With PET-MAD-S 1.6 (machine-learned potential), we obtain for a neutral vacant As site (Va_As) (site 5 of 5) in In6PAs5 (Cm) (36-atom supercell, referenced to the pure elements) a ΔEf of 2.63 eV.

With MACE-MPA-0 (machine-learned potential), we obtain for a neutral Te-on-Zn antisite defect (Te_Zn) in ordered Cd0.75Zn0.25Se0.25Te0.75 (R3m) (32-atom supercell, referenced to the pure elements) a ΔEf of 2.02 eV.

Calculations on a neutral vacant B site (Va_B) (site 1 of 2) in BN (boron nitride) (P-6m2) (36-atom supercell, B-rich conditions) with DFT (LDA) (remark: doubtful: it includes the strain energy of another functional's geometry) yield a ΔEf of 10.36 eV.

With SevenNet-0 (machine-learned potential), we obtain for a neutral interstitial H atom (H_i) in Ni3Si (trinickel silicide) (Pm-3m) (32-atom supercell, Si-rich conditions) a ΔEf of 0.20 eV.

With SevenNet-0+D3(BJ) (machine-learned potential), we obtain for a neutral Al-on-Ga antisite defect (Al_Ga) in ScGaAl2O6 (R3) (40-atom supercell, referenced to the pure elements) a ΔEf of -2.90 eV.

Calculations on a neutral Sc-on-Ba antisite defect (Sc_Ba) in Ba2ScTaO6 (P4/mmm) (30-atom supercell, referenced to the pure elements) with DFT-PBE (remark: doubtful: it includes the strain energy of another functional's geometry) yield a ΔEf of 0.31 eV.

Calculations on a neutral interstitial H atom (H_i) in MnP-type platinum monosilicide (32-atom supercell, Si-rich conditions) with DFT-PBEsol (remark: doubtful: it includes the strain energy of another functional's geometry) yield a ΔEf of 1.34 eV.

Calculations on a neutral vacant Ga site (Va_Ga) (4-fold site) in Ga2Al2N3P (P3m1) (32-atom supercell, referenced to the pure elements) with DFT-PBE (remark: doubtful: it includes the strain energy of another functional's geometry) yield a ΔEf of 4.99 eV.

With SevenNet-0 (machine-learned potential), we obtain for a neutral Ge-on-Si antisite (site 2 of 2) in SnGeSi2O8 (Pm) (48-atom cell, from the pure elements) a ΔEf of 2.68 eV.

With DFT-PBEsol, we obtain for a neutral vacant As site (Va_As) (next to 1 Al and 3 Ga) in CuPt-ordered Ga0.5Al0.5As (28-atom supercell, referenced to the pure elements) a ΔEf of 3.44 eV.

Calculations on a neutral Co-on-Pt antisite defect (Co_Pt) (next to 2 Co, 2 Pt and 6 Si) in CoPt2NiSi4 (Pm) (32-atom supercell, referenced to the pure elements) with DFT (LDA) (remark: doubtful: it includes the strain energy of another functional's geometry) yield a ΔEf of 0.48 eV.

With PET-OMat-S (machine-learned potential), we obtain for a neutral vacant S site (Va_S) in MnS (manganous sulfide) (Cmc21) (32-atom supercell, S-rich conditions) a ΔEf of 3.92 eV.